We ran DFT-LDA on a sheet of As5P (biaxially strained in plane by +3%) and found that its wavenumber of the lowest-lying optical phonon at the Brillouin zone centre (negative if imaginary) is 28.31 cm^-1.
We ran BEEF-vdW on Cl4GeLi2 (I4/mmm) and found that its direction-averaged hole mass m_h (harmonic mean) is 0.296 m_e.